| formula | space group | method | remark | volume [A^3/atom] |
|---|---|---|---|---|
| hexagonal U2Mn3Si | P63/mmc, hexagonal | DFT (PBEsol) | doubtful | 14.2 |